Relaxed structures from a DFT study of F on O's site next to Ge on Zr's site in ZrO2 (P21/c)

They can include metastable forms and reference structures, such as a clean host or a free molecule. Learned potentials proposed many of the starting structures, and made any amorphous part.

A periodic cell (FGeO95Zr47, charge +1), relaxed in HSE06:
144
Lattice="-4.2653 -10.3944 -5.2491 4.2653 -10.3944 5.2491 -11.1837 5.1972 5.2491" pbc="T T T"
Zr -3.376 -10.254 -3.768
O -4.923 -9.071 -2.827
O -4.482 -6.527 -2.501
O -4.501 -11.729 -2.43
O -7.744 -9.481 -1.864
O -2.614 -9.514 -1.853
O -2.596 -4.258 -1.861
O -2.594 -14.702 -1.836
Zr -6.053 -10.61 -1.519
Zr -6.06 -5.432 -1.517
Zr -3.796 -13.224 -1.076
Zr -8.954 -8.017 -1.103
Zr -3.792 -8.031 -1.128
O -2.096 -17.304 -0.795
O -7.254 -12.073 -0.779
O -2.091 -12.108 -0.778
O -12.429 -6.864 -0.769
O -7.256 -6.897 -0.78
O -2.107 -6.883 -0.789
O -0.211 -14.354 -0.119
O -5.372 -14.339 -0.111
O -10.52 -9.116 -0.129
O -5.362 -9.124 -0.146
O -0.242 -9.131 -0.13
O -0.253 -3.968 -0.108
O -10.544 -3.933 -0.122
O -5.379 -3.929 -0.143
O -10.072 -6.463 0.114
O -4.924 -6.456 0.129
O -4.92 -11.662 0.153
O -3.035 -3.491 0.726
O -3.037 -13.903 0.8
O -8.18 -8.709 0.776
O -3.032 -8.699 0.772
O -13.412 -3.498 0.767
O -8.199 -3.499 0.781
Zr -1.374 -17.966 1.103
Zr -6.484 -12.763 1.106
Zr -1.34 -12.777 1.1
Zr -11.636 -7.589 1.093
Zr -6.486 -7.572 1.104
Zr -1.341 -7.572 1.096
Zr -11.662 -2.38 1.094
Zr -6.504 -2.369 1.1
Zr -1.303 -2.407 1.175
Zr -4.262 -15.374 1.53
Zr 0.895 -15.383 1.522
Zr -9.389 -10.175 1.522
Zr -4.239 -10.169 1.522
Zr 0.873 -10.169 1.492
Zr -9.404 -4.98 1.522
Zr -4.235 -4.967 1.516
Zr 0.909 -4.986 1.52
Zr -4.24 0.205 1.519
O -2.552 -16.517 1.843
O -2.524 -11.286 1.836
O -12.831 -6.106 1.845
O -7.699 -6.104 1.844
O -2.542 -6.097 1.839
O -7.705 -0.886 1.824
O -2.542 -0.919 1.823
O -7.697 -11.304 1.852
O -5.823 -14.257 2.504
O -0.678 -14.264 2.509
O -10.962 -9.069 2.502
O -5.81 -9.061 2.501
O -0.607 -9.066 2.512
O -10.979 -3.857 2.496
O -5.81 -3.858 2.479
O -0.655 -3.865 2.522
O -5.815 1.335 2.494
O -5.375 -16.922 2.741
O -10.507 -11.738 2.727
O -0.192 -11.736 2.746
O -10.507 -6.534 2.747
O -0.216 -6.536 2.749
O -10.536 -1.312 2.744
O -5.37 -1.323 2.727
O -5.359 -11.723 2.76
O -5.367 -6.521 2.77
O -8.628 -14.656 3.356
O -3.495 -14.701 3.41
O -8.628 -9.485 3.415
O -3.469 -9.477 3.401
O 1.764 -9.509 3.395
O -8.638 -4.286 3.395
O -3.462 -4.266 3.378
O -8.647 0.931 3.404
Zr -6.938 -15.816 3.726
Zr -12.071 -10.623 3.712
Zr -6.927 -10.613 3.734
Zr -1.784 -10.619 3.726
Zr -12.093 -5.421 3.714
Zr -6.941 -5.409 3.723
Zr -1.781 -5.426 3.727
Zr -12.09 -0.215 3.731
Zr -6.951 -0.181 3.701
Zr -9.827 -13.223 4.134
Zr 0.401 -13.246 4.133
Zr -9.835 -8.014 4.146
Zr -9.857 -2.815 4.133
Zr -4.687 -2.804 4.121
Zr -4.699 -13.214 4.153
Zr -4.694 -8.019 4.156
Zr 0.479 -8.021 4.152
Zr -9.894 2.436 4.202
F 2.206 -12.067 4.436
O -8.156 -1.678 4.433
O -8.147 -12.095 4.466
O -2.984 -12.094 4.456
O -8.149 -6.868 4.494
O -3.001 -6.874 4.475
O -11.391 -14.6 4.896
O -6.271 -9.121 5.139
O -1.105 -9.138 5.119
O -6.242 -3.925 5.092
O -5.81 -1.245 5.344
O -10.968 -11.719 5.367
O -5.821 -11.66 5.38
O -0.64 -11.673 5.355
O -10.947 -6.464 5.374
O -5.815 -6.474 5.435
O -0.642 -6.481 5.366
O -10.955 -1.28 5.371
O -10.879 3.717 5.585
O -3.918 -8.706 6.018
O 1.222 -8.706 6.014
O -9.085 -3.499 6.005
O -3.915 -3.505 6.002
O -9.047 1.651 6.019
O -9.09 -8.664 6.054
Zr -2.22 -7.588 6.341
Zr -7.393 -2.333 6.279
Zr -7.402 -7.558 6.379
Zr -5.09 -4.966 6.741
Zr -5.142 -10.151 6.788
O -8.589 -11.283 7.08
O -3.454 -6.127 7.1
O -8.546 -6.006 7.139
O -8.583 -0.909 7.085
O -6.756 -3.836 7.668
O -6.694 -8.978 7.768
O -6.391 -6.348 8.169
Ge -7.762 -5.076 8.596

A periodic cell (FGeO95Zr47, charge -1), relaxed in HSE06:
144
Lattice="-4.2653 -10.3944 -5.2491 4.2653 -10.3944 5.2491 -11.1837 5.1972 5.2491" pbc="T T T"
Zr -3.382 -10.187 -3.743
O -4.96 -9.083 -2.702
O -4.481 -6.552 -2.514
O -4.505 -11.734 -2.44
O -2.606 -14.689 -1.835
O -7.768 -9.511 -1.84
O -2.604 -9.494 -1.849
O -2.637 -4.302 -1.825
Zr -6.053 -10.611 -1.51
Zr -6.073 -5.456 -1.543
Zr -3.806 -13.216 -1.078
Zr -8.97 -8.024 -1.098
Zr -3.813 -8.028 -1.099
O -2.096 -17.286 -0.781
O -7.255 -12.099 -0.792
O -2.115 -12.084 -0.775
O -12.4 -6.891 -0.792
O -7.253 -6.928 -0.793
O -2.11 -6.905 -0.786
O -5.379 -14.332 -0.119
O -0.239 -14.298 -0.12
O -10.527 -9.132 -0.123
O -5.387 -9.138 -0.101
O -0.232 -9.123 -0.131
O -5.416 -3.955 -0.125
O -10.507 -3.935 -0.125
O -0.26 -3.943 -0.112
O -0.126 -19.381 0.025
O -4.931 -11.663 0.149
O -10.068 -6.467 0.121
O -4.923 -6.469 0.107
O -3.051 -13.888 0.803
O -8.199 -8.698 0.794
O -3.056 -8.699 0.791
O -13.244 -3.567 0.769
O -8.202 -3.479 0.804
O -3.066 -3.508 0.777
Zr -1.308 -17.993 1.093
Zr -6.505 -12.781 1.104
Zr -1.341 -12.771 1.092
Zr -11.653 -7.581 1.092
Zr -6.489 -7.584 1.098
Zr -1.347 -7.578 1.096
Zr -11.636 -2.382 1.101
Zr -6.506 -2.365 1.113
Zr -1.293 -2.401 1.157
Zr -4.254 -15.378 1.535
Zr 0.909 -15.36 1.518
Zr -9.403 -10.178 1.536
Zr -4.255 -10.183 1.538
Zr 0.892 -10.16 1.494
Zr -9.4 -4.982 1.523
Zr -4.245 -4.983 1.522
Zr 0.919 -4.978 1.515
Zr -4.236 0.215 1.521
O -2.555 -16.487 1.838
O -7.693 -11.291 1.845
O -2.543 -11.293 1.839
O -7.685 -6.087 1.815
O -2.542 -6.095 1.836
O -7.702 -0.877 1.827
O -2.534 -0.908 1.812
O -12.833 -6.11 1.851
O -0.7 -14.277 2.506
O -5.814 -14.249 2.507
O -10.966 -9.054 2.507
O -5.824 -9.06 2.514
O -0.714 -9.069 2.489
O -10.957 -3.864 2.507
O -5.814 -3.86 2.494
O -0.666 -3.863 2.513
O -5.822 1.337 2.498
O -0.207 -11.752 2.748
O -10.5 -6.527 2.746
O -5.355 -6.539 2.717
O -0.217 -6.531 2.748
O -5.376 -1.328 2.743
O -5.354 -16.93 2.755
O -10.508 -11.71 2.751
O -5.365 -11.725 2.761
O -10.517 -1.33 2.751
O 1.616 -9.428 3.328
O -8.63 -14.693 3.395
O -3.501 -14.708 3.43
O -8.638 -9.497 3.42
O -3.497 -9.513 3.424
O -8.634 -4.3 3.406
O -3.489 -4.306 3.41
O -8.659 0.919 3.408
Zr -6.936 -15.807 3.722
Zr -12.073 -10.609 3.731
Zr -6.933 -10.614 3.736
Zr -1.779 -10.609 3.717
Zr -12.086 -5.418 3.709
Zr -6.925 -5.414 3.706
Zr -1.787 -5.423 3.729
Zr -12.09 -0.217 3.728
Zr -6.954 -0.196 3.716
Zr 0.347 -13.286 4.149
Zr -4.696 -8.011 4.146
Zr -9.838 -2.817 4.141
Zr -9.895 2.444 4.143
Zr -9.834 -13.229 4.171
Zr -4.689 -13.208 4.155
Zr -9.832 -8.006 4.153
Zr 0.456 -7.999 4.153
Zr -4.695 -2.819 4.15
O -8.123 -6.903 4.44
O -2.974 -6.917 4.442
O -8.137 -1.688 4.444
F 2.09 -12.217 4.472
O -8.134 -12.085 4.474
O -2.97 -12.106 4.458
O -6.262 -9.122 5.138
O -1.105 -9.139 5.127
O -6.264 -3.928 5.111
O -5.79 -6.444 5.292
O -5.798 -11.651 5.376
O -0.646 -11.676 5.367
O -10.945 -11.6 5.362
O -10.965 -6.456 5.358
O -0.66 -6.46 5.374
O -10.955 -1.267 5.37
O -5.804 -1.257 5.367
O -10.874 3.782 5.547
O -9.084 -8.683 6.044
O -3.936 -8.679 6.036
O 1.224 -8.698 6.03
O -9.075 -3.49 6.008
O -3.929 -3.492 6.022
O -9.05 1.655 6.021
Zr -2.228 -7.576 6.349
Zr -7.365 -2.364 6.335
Zr -7.346 -7.551 6.35
Zr -5.152 -10.15 6.792
Zr -5.141 -5.003 6.774
O -8.571 -6.066 7.029
O -3.37 -6.051 7.049
O -8.592 -11.304 7.092
O -8.579 -0.908 7.094
O -6.677 -3.81 7.714
O -6.763 -9.085 7.766
O -6.052 -6.643 7.827
Ge -7.907 -5.196 8.754

A periodic cell (FGeO95Zr47, charge +1), relaxed in DD-r2SCAN (20.6% exact exchange):
144
Lattice="-4.2734 -10.3983 -5.2344 4.2734 -10.3983 5.2344 -11.1317 5.1992 5.2344" pbc="T T T"
Zr -3.385 -10.262 -3.754
O -4.93 -9.074 -2.807
O -4.47 -6.532 -2.499
O -4.491 -11.735 -2.426
O -2.611 -14.732 -1.808
O -7.746 -9.509 -1.837
O -2.631 -9.538 -1.826
O -2.606 -4.275 -1.838
Zr -6.04 -10.609 -1.512
Zr -6.046 -5.431 -1.513
Zr -3.792 -13.224 -1.07
Zr -8.935 -8.016 -1.098
Zr -3.788 -8.028 -1.121
O -2.073 -17.339 -0.812
O -7.22 -12.101 -0.792
O -2.073 -12.135 -0.794
O -12.383 -6.888 -0.784
O -7.221 -6.924 -0.796
O -2.089 -6.906 -0.804
O -0.22 -14.36 -0.111
O -5.366 -14.348 -0.102
O -10.498 -9.123 -0.121
O -5.355 -9.13 -0.135
O -0.249 -9.136 -0.122
O -0.26 -3.969 -0.101
O -10.522 -3.937 -0.113
O -5.37 -3.932 -0.134
O -4.899 -11.666 0.148
O -10.036 -6.464 0.11
O -4.902 -6.458 0.125
O -3.035 -3.472 0.739
O -3.042 -13.886 0.82
O -8.171 -8.69 0.795
O -3.037 -8.68 0.792
O -13.39 -3.479 0.786
O -8.189 -3.48 0.799
Zr -1.36 -17.983 1.098
Zr -6.461 -12.775 1.106
Zr -1.33 -12.787 1.098
Zr -11.599 -7.597 1.092
Zr -6.461 -7.581 1.103
Zr -1.331 -7.581 1.096
Zr -11.626 -2.388 1.092
Zr -6.481 -2.376 1.099
Zr -1.295 -2.41 1.173
Zr -4.244 -15.387 1.527
Zr 0.896 -15.394 1.518
Zr -9.359 -10.185 1.519
Zr -4.224 -10.179 1.521
Zr 0.876 -10.179 1.492
Zr -9.374 -4.988 1.519
Zr -4.219 -4.974 1.514
Zr 0.909 -4.993 1.518
Zr -4.224 0.2 1.517
O -2.519 -16.503 1.818
O -7.653 -11.286 1.83
O -2.494 -11.268 1.813
O -12.773 -6.087 1.822
O -7.655 -6.086 1.822
O -2.51 -6.077 1.816
O -7.661 -0.866 1.802
O -2.514 -0.901 1.804
O -5.804 -14.262 2.504
O -0.673 -14.268 2.51
O -10.929 -9.072 2.503
O -5.793 -9.062 2.504
O -0.602 -9.07 2.513
O -10.947 -3.857 2.497
O -5.792 -3.859 2.482
O -0.65 -3.864 2.523
O -5.796 1.336 2.495
O -5.343 -16.932 2.729
O -10.459 -11.746 2.715
O -5.326 -11.731 2.748
O -0.173 -11.743 2.735
O -10.461 -6.539 2.734
O -0.197 -6.543 2.738
O -10.489 -1.316 2.732
O -5.339 -1.328 2.716
O -5.333 -6.525 2.759
O -8.606 -14.682 3.368
O -3.487 -14.731 3.421
O -8.608 -9.512 3.427
O -3.463 -9.503 3.414
O 1.762 -9.539 3.409
O -8.617 -4.311 3.406
O -3.454 -4.288 3.388
O -8.627 0.907 3.415
Zr -6.902 -15.817 3.717
Zr -12.022 -10.622 3.704
Zr -6.894 -10.613 3.726
Zr -1.764 -10.618 3.717
Zr -12.045 -5.417 3.705
Zr -6.906 -5.406 3.715
Zr -1.76 -5.424 3.719
Zr -12.039 -0.21 3.722
Zr -6.916 -0.179 3.694
Zr -9.789 -13.225 4.125
Zr -4.671 -13.215 4.143
Zr 0.417 -13.244 4.124
Zr -9.794 -8.012 4.136
Zr -4.669 -8.018 4.149
Zr 0.493 -8.023 4.141
Zr -9.815 -2.811 4.123
Zr -4.66 -2.801 4.114
Zr -9.85 2.441 4.191
O -8.093 -12.123 4.436
O -2.942 -12.123 4.426
F 2.237 -12.08 4.405
O -2.96 -6.899 4.446
O -8.099 -1.703 4.405
O -8.094 -6.892 4.467
O -11.355 -14.609 4.895
O -6.243 -9.127 5.134
O -1.089 -9.144 5.112
O -6.214 -3.93 5.09
O -10.909 -11.718 5.347
O -0.611 -11.676 5.337
O -0.612 -6.482 5.346
O -5.766 -1.245 5.326
O -5.778 -11.664 5.361
O -10.889 -6.464 5.354
O -5.773 -6.476 5.42
O -10.896 -1.278 5.352
O -10.823 3.721 5.564
O -3.9 -8.689 6.022
O 1.225 -8.689 6.019
O -9.052 -3.481 6.01
O -3.901 -3.486 6.009
O -9.013 1.67 6.023
O -9.06 -8.645 6.056
Zr -2.188 -7.596 6.325
Zr -7.346 -2.342 6.267
Zr -7.359 -7.565 6.366
Zr -5.057 -4.972 6.73
Zr -5.104 -10.162 6.77
O -8.521 -11.264 7.042
O -8.516 -0.888 7.049
O -3.404 -6.11 7.064
O -8.481 -5.991 7.108
O -6.721 -3.838 7.663
O -6.652 -8.979 7.755
O -6.347 -6.346 8.153
Ge -7.714 -5.082 8.584

A periodic cell (FGeO95Zr47, charge -1), relaxed in DD-r2SCAN (20.6% exact exchange):
144
Lattice="-4.2734 -10.3983 -5.2344 4.2734 -10.3983 5.2344 -11.1317 5.1992 5.2344" pbc="T T T"
Zr -3.39 -10.197 -3.735
O -4.963 -9.081 -2.689
O -4.469 -6.555 -2.513
O -4.495 -11.738 -2.439
O -2.621 -14.717 -1.81
O -7.769 -9.538 -1.814
O -2.621 -9.522 -1.824
O -2.654 -4.332 -1.799
Zr -6.039 -10.61 -1.506
Zr -6.059 -5.452 -1.537
Zr -3.801 -13.215 -1.076
Zr -8.948 -8.021 -1.096
Zr -3.806 -8.026 -1.096
O -2.076 -17.314 -0.798
O -7.218 -12.129 -0.812
O -2.093 -12.113 -0.793
O -7.215 -6.956 -0.814
O -12.348 -6.917 -0.811
O -2.088 -6.932 -0.805
O -5.371 -14.339 -0.113
O -0.244 -14.307 -0.114
O -10.502 -9.137 -0.118
O -5.377 -9.144 -0.094
O -0.239 -9.13 -0.125
O -5.407 -3.958 -0.118
O -10.484 -3.939 -0.12
O -0.264 -3.949 -0.106
O -0.131 -19.389 0.029
O -4.908 -11.665 0.142
O -10.03 -6.467 0.114
O -4.9 -6.468 0.101
O -3.056 -13.868 0.822
O -8.189 -8.675 0.813
O -3.06 -8.677 0.81
O -13.218 -3.546 0.787
O -8.193 -3.454 0.823
O -3.071 -3.484 0.797
Zr -1.3 -18.003 1.091
Zr -6.479 -12.79 1.101
Zr -1.33 -12.78 1.089
Zr -11.612 -7.589 1.089
Zr -6.463 -7.592 1.095
Zr -1.336 -7.585 1.093
Zr -11.594 -2.387 1.096
Zr -6.48 -2.371 1.11
Zr -1.286 -2.403 1.149
Zr -4.237 -15.388 1.53
Zr 0.911 -15.372 1.514
Zr -9.37 -10.187 1.53
Zr -4.237 -10.191 1.533
Zr 0.895 -10.169 1.486
Zr -9.368 -4.989 1.517
Zr -4.228 -4.99 1.518
Zr 0.92 -4.984 1.51
Zr -4.219 0.21 1.516
O -2.522 -16.467 1.813
O -7.644 -11.269 1.817
O -2.507 -11.271 1.813
O -12.773 -6.091 1.826
O -7.636 -6.064 1.787
O -2.507 -6.071 1.808
O -7.653 -0.852 1.798
O -2.503 -0.885 1.785
O -5.793 -14.251 2.506
O -0.695 -14.278 2.506
O -10.93 -9.057 2.505
O -5.802 -9.061 2.513
O -0.701 -9.069 2.489
O -10.922 -3.863 2.504
O -5.794 -3.859 2.494
O -0.66 -3.861 2.512
O -5.802 1.341 2.496
O -5.321 -16.938 2.739
O -0.182 -11.756 2.734
O -10.459 -11.721 2.735
O -5.331 -11.732 2.746
O -10.451 -6.533 2.731
O -5.321 -6.544 2.703
O -0.197 -6.535 2.733
O -10.467 -1.332 2.735
O -5.342 -1.331 2.729
O 1.622 -9.45 3.331
O -8.611 -14.722 3.402
O -3.496 -14.739 3.443
O -8.617 -9.525 3.432
O -3.489 -9.541 3.435
O -8.613 -4.327 3.417
O -3.484 -4.333 3.423
O -8.636 0.896 3.415
Zr -6.901 -15.808 3.71
Zr -12.022 -10.608 3.719
Zr -6.897 -10.613 3.725
Zr -1.756 -10.608 3.707
Zr -12.036 -5.415 3.697
Zr -6.889 -5.411 3.696
Zr -1.765 -5.419 3.717
Zr -12.039 -0.213 3.718
Zr -6.917 -0.191 3.705
Zr 0.362 -13.286 4.138
Zr -4.66 -13.207 4.143
Zr -9.788 -8.005 4.141
Zr -4.665 -8.009 4.133
Zr 0.472 -7.997 4.141
Zr -9.795 -2.813 4.127
Zr -4.666 -2.814 4.139
Zr -9.851 2.449 4.13
Zr -9.793 -13.23 4.159
F 2.129 -12.268 4.432
O -8.073 -12.114 4.44
O -2.924 -12.137 4.422
O -8.065 -6.929 4.408
O -2.928 -6.944 4.406
O -8.078 -1.713 4.408
O -6.23 -9.127 5.129
O -1.087 -9.143 5.117
O -6.234 -3.932 5.105
O -0.614 -11.676 5.345
O -10.883 -11.604 5.34
O -10.904 -6.456 5.336
O -5.746 -6.443 5.271
O -10.895 -1.266 5.348
O -5.759 -1.256 5.345
O -5.75 -11.652 5.353
O -0.628 -6.46 5.352
O -10.808 3.78 5.529
O -3.916 -8.658 6.036
O 1.228 -8.678 6.032
O -9.044 -3.468 6.008
O -3.913 -3.467 6.028
O -9.01 1.672 6.022
O -9.051 -8.659 6.05
Zr -7.297 -7.559 6.333
Zr -2.195 -7.582 6.33
Zr -7.319 -2.371 6.316
Zr -5.111 -10.158 6.771
Zr -5.102 -5.01 6.755
O -8.493 -6.036 6.992
O -3.316 -6.028 7.006
O -8.522 -11.285 7.051
O -8.511 -0.888 7.055
O -6.72 -9.086 7.749
O -6.652 -3.817 7.703
O -5.989 -6.655 7.796
Ge -7.859 -5.183 8.722
